Simulation summary

With DFT (PBE), we obtain for FeBi₂ScO₆ (space group R3) (ε_biax = +1% in the (0001) plane) a lattice constant a of 5.773 Å, a lattice constant c of 14.32 Å, a density of 7.410 g/cm³, a mean distance to the nearest neighbour of 2.074 Å, a shortest distance from Fe to its first shell of neighbours of 1.986 Å and a longest distance from Fe to its first shell of neighbours of 2.215 Å.
With DFT (PBE), we obtain for Co₆Nb₇ μ phase (ε_biax = +0.75% in the (0001) plane) a lattice constant a of 5.010 Å, a lattice constant c of 25.92 Å, a density of 8.876 g/cm³, a mean distance to the nearest neighbour of 2.547 Å, a shortest distance from Co to its first shell of neighbours of 2.441 Å and a longest distance from Co to its first shell of neighbours of 3.024 Å.
With rev-vdW-DF2, we obtain for AlBSb₂ (space group Pmma) a lattice constant a of 7.166 Å, a lattice constant b of 4.023 Å, a lattice constant c of 7.270 Å, a density of 4.458 g/cm³ and a mean distance to the nearest neighbour of 2.273 Å.
With DFT (PBEsol), we obtain for FeCoB (space group Ima2) a lattice constant a of 4.148 Å, a lattice constant b of 4.976 Å, a lattice constant c of 4.968 Å, a density of 8.136 g/cm³ and a mean distance to the nearest neighbour of 2.104 Å.
With PBE+U, we obtain for Li3VF7 (space group R3m) a lattice constant a of 6.118 Å and a lattice constant c of 13.63 Å.
With rev-vdW-DF2, we obtain for PbGeO2 (space group Cm) a lattice constant a of 4.975 Å, a lattice constant b of 4.860 Å, a lattice constant c of 11.63 Å, a density of 7.368 g/cm³, a mean distance to the nearest neighbour of 1.999 Å and a β of the conventional cell of 91.27 °.
Calculations on Ho4Mn3Sb2Bi6 (space group P-4m2) with DFT (PBE) yield a lattice constant a of 4.448 Å and a lattice constant c of 20.06 Å.
With DFT (PBEsol), we obtain for Ni₆CoMn (space group P4/mmm) (uniaxial strain ε = -2% along [110]) a lattice constant a of 3.450 Å, a lattice constant c of 7.083 Å, a density of 9.183 g/cm³, a mean distance to the nearest neighbour of 2.415 Å, a shortest distance from Mn to its first shell of neighbours of 2.415 Å and a longest distance from Mn to its first shell of neighbours of 2.499 Å.
With DFT (PBEsol), we obtain for Co₃Fe (space group Cmmm) (uniaxial strain ε = +2.25% along [001]) a lattice constant a of 4.969 Å, a lattice constant b of 6.857 Å, a lattice constant c of 2.537 Å, a density of 8.939 g/cm³, a mean distance to the nearest neighbour of 2.468 Å and a shortest distance from Fe to its first shell of neighbours of 2.468 Å.
Calculations on Cd5Se4Te (space group Imm2) with DFT (PBEsol) yield a lattice constant a of 4.367 Å, a lattice constant b of 21.83 Å, a lattice constant c of 6.157 Å, a density of 5.691 g/cm³ and a mean distance to the nearest neighbour of 2.651 Å.
Calculations on AlMoTiC (space group P3̄m1) (at p = 2 GPa) with DFT (PBEsol) yield a lattice constant a of 3.008 Å, a lattice constant c of 13.40 Å, a density of 5.780 g/cm³, a mean distance to the nearest neighbour of 2.254 Å, a shortest distance from Ti to its first shell of neighbours of 2.081 Å and a longest distance from Ti to its first shell of neighbours of 2.081 Å.
As measured, CdS (F-43m) has a = 5.82 Å (cubic, X-ray diffraction) and a density of 4.82 g/cm³ (cubic). With r2SCAN meta-GGA, we obtain for cubic CdS (space group F4̄3m) a lattice constant a of 5.872 Å, a density of 4.740 g/cm³ and a mean distance to the nearest neighbour of 2.542 Å.
Calculations on Hf3S2Se3Te (space group P3m1) (-1.2% biaxial strain in the (0001) plane) with r2SCAN+D3(BJ) yield a lattice constant a of 3.687 Å, a lattice constant c of 18.73 Å, a density of 7.262 g/cm³, a mean distance to the nearest neighbour of 2.620 Å, a shortest distance from S to its first shell of neighbours of 2.536 Å and a longest distance from S to its first shell of neighbours of 2.540 Å.
Calculations on ZnSn₂O₃ (space group P4/nmm) with r2SCAN+D3(BJ) yield a lattice constant a of 3.870 Å, a lattice constant c of 13.44 Å, a density of 5.786 g/cm³, a mean distance to the nearest neighbour of 2.153 Å, a shortest distance from Zn to its first shell of neighbours of 1.981 Å and a longest distance from Zn to its first shell of neighbours of 1.981 Å.
Measurements on unstrained IrMn3 (L12 (AuCu3 type), Pm-3m) find a density of 11070 kg/m³. With DFT (PBE), we obtain for IrMn₃ (space group P6₃/mmc) (uniaxial strain ε = +4.5% along [11̄00]) a lattice constant a of 5.326 Å, a lattice constant c of 4.002 Å, a density of 12.43 g/cm³, a mean distance to the nearest neighbour of 2.453 Å, a shortest distance from Mn to its first shell of neighbours of 2.407 Å and a longest distance from Mn to its first shell of neighbours of 2.883 Å.
Calculations on Ni₁₃Mn₄Nd₂ (space group R3m) with DFT (PBE) yield a lattice constant a of 8.450 Å and a lattice constant c of 12.32 Å.